Computed values

## Cu2WSe4 (I-42m)
r2SCAN+rVV10 results
highest hole effective mass in any crystal direction: 2.51 m0
energy separation to the next band at the valence band maximum: 0.03 eV
closest approach in energy of the next band to the lowest conduction band in the vicinity of the CBM: 0.00 eV
smallest energy separation to the next band among states near the valence band maximum: 0.00 eV
heavier-carrier mean m*: 1.68 m0

## potassium zirconium oxide K2ZrO3 (Cmcm, no. 63)
r2SCAN meta-GGA results
remark: or more
highest hole effective mass in any crystal direction: 50 m0

## In2TeSe2 (Cm)
r2SCAN+rVV10 results
highest hole effective mass in any crystal direction: 16.433 m0
energy separation to the next band at the valence band maximum: 0.02 eV
average in-plane hole effective mass: 1.06 m0

## cesium copper oxide CsCuO (Cmcm, no. 63)
r2SCAN meta-GGA results
highest hole effective mass in any crystal direction: 11.796 m0
energy separation to the next band at the valence band maximum: 0.13 eV